Calculated properties

formula & case & functional & remark & activation energy relative to the separately adsorbed reactants [eV] \\
\hline
*CHCHCHCHC + *O → *CCHCHCHC + *OH on Ru(10-11) & - & r2SCAN+rVV10//rev-vdW-DF2 & the same calculation in rev-vdW-DF2 missed its lab check & 1.41 \\
the reaction Ni(Me-amd)2* + H* → Ni(Me-amd)* + HMe-amd* on Ni-terminated δ-Ni2Si(100) (axes b < a < c) & HMe-amd: N,N'-dimethylacetamidine, Me-amd: N,N'-dimethylacetamidinate & RPBE//rev-vdW-DF2 & the saddle is only one stage's, and another may be higher; the barrier may be far too high, as the path may not begin at the reactant's lowest pose; DFT didn't follow the whole path & 0.76 \\
H transfer from HCOOH* to Me-amd* to form HMe-amd* and HCOO* on Ni(111) & HMe-amd: N,N'-dimethylacetamidine, Me-amd: N,N'-dimethylacetamidinate & r2SCAN+rVV10//rev-vdW-DF2 & the same calculation in rev-vdW-DF2 missed its lab check & 0.39 \\
ScBr3* + Al* → ScBr2* + AlBr* on the Al/Sc-terminated Al3Sc(111) surface & - & rev-vdW-DF2 & this method missed its lab check & 0.95 \\
elementary step cyclo[C(CHCH)CHCHCHCH]* + O* -> cyclo[C(CHC)CHCHCHCH]* + OH* on the Co(0001) surface & - & rev-vdW-DF2 & this method missed its lab check; close to its periodic image, so may depend on the cell's size & 1.25 \\
reaction Al(CH3)* + H* → Al* + CH4* on Al-terminated γ-TiAl(110) & - & rev-vdW-DF2 & this method missed its lab check & 2.26 \\
*CCHCH2CCCH2CHC + *O → *CCHCH2CCCHCHC + *OH on Ir(211) & - & RPBE//rev-vdW-DF2 & - & 1.13 \\
reaction Co(tmeda)Cl2* + Al* → Co(tmeda)Cl* + AlCl* on Al/Co-terminated CoAl(110) & tmeda: tetramethylethylenediamine & r2SCAN+rVV10//rev-vdW-DF2 & the same calculation in rev-vdW-DF2 missed its lab check; the energy of spin polarization is rev-vdW-DF2's; may be too high, as its change with spin is borrowed; the path may rise further; only an estimate, as no saddle converged; the slab's lower magnetic state isn't used; further bonds break past the saddle & 0.70 \\